| crystal | symmetry | system | method | remark | result |
|---|---|---|---|---|---|
| lacunar spinel V<sub>4</sub>GeSe<sub>8</sub> | - | (001) surface plane, thickness t = 15.1 Å | DFT-r2SCAN | doubtful: it includes the strain energy of another functional's geometry | surface energy 0.22 J/m2 |
| Sc<sub>6</sub>AsS<sub>5</sub> | C2/m | (010) surface plane, thickness t = 11.0 Å | DFT-HSE06 | - | work function 2.76 eV |